DFT results

[r²SCAN+U] neodymium nickel oxide (Nd2NiO4) (Cmce): rigidity modulus = 74.5 GPa, E = 193 GPa
[DFT (r2SCAN)] scandium molybdenum silicide (ScMoSi) (P-62m) (remark: the magnetic order is undecided): magnetic moment per atom = 0.24 Bohr magnetons per atom
[r²SCAN+rVV10] InSb2Se3 (P-3m1): magnetic moment per atom = 0.00 Bohr magnetons per atom
[DFT (r2SCAN)] strontium silver antimonide (SrAg3Sb2) (C2/m), (1 1 -2) surface: E_vac − EF = 4.07 eV
[DFT (r2SCAN)] Fe5Rh3 intermetallic (Im-3m): ΔEf = -0.21 eV atom⁻¹
[DFT (r2SCAN)] GeSi2O6 (C2): cell volume per atom = 12.9 Å3/atom
[DFT (r2SCAN)] Bi2Ge3Se6 (R3m): density = 6.29 g/cm3, formation energy ΔEcp relative to the most competing phases = 86 meV per atom, energy of cohesion = 3.09 eV atom⁻¹, DOS at the Fermi level = 0.17 per eV per atom
[DFT (r2SCAN)] hafnium tantalum nitride (Hf3TaN) (Pm-3m): cell volume per atom = 17.5 Å3/atom